First-principles data

| Crystal | Case | Functional | Remark | Result |
|---|---|---|---|---|
| BH₃ adsorbed at the fluorinated (0001) face of α-Al₂O₃, 15.3 bridging F per square nanometre | coverage 0.73 per nm², intact | r²SCAN+rVV10 | - | closest nonbonded contact between adsorbate B and surface F 2.31 Å; largest Δd(B-H) on adsorption 0.002 Å |
| BCl3 adsorbed on fluorinated rutile SnO2(110), with 4.7 terminal F and 4.7 bridging F per nm² | coverage 0.78 per nm², intact | r²SCAN+rVV10 | at best metastable, as a reacted form is lower in r2SCAN+rVV10 | closest nonbonded contact between adsorbate B and surface F 2.72 Å; largest Δd(B-Cl) on adsorption 0.009 Å |